We ran r2SCAN with HSE06 band edges on a titanium atom occupying an aluminum lattice site in AlGa₇As₈ in F4̄3m (atomically ordered alloy) (remark: such peaks were too low in GaN; this method missed its lab check on levels) and found that its vertical emission energy for radiative electron capture by the +1 state is 0.79 eV.